Calculated properties

TmCd2 (P6/mmm, No. 191) / DFT-r2SCAN / E_f: -0.35 eV/atom
La8PdAu4 (R-3m, No. 166) / DFT-PBEsol / E_f: -0.41 eV/atom
SrYPd (P21/c, No. 14) / DFT-r2SCAN / E_f: -0.49 eV/atom
ScInS3 (Fddd) / DFT-r2SCAN / E_f: -1.42 eV/atom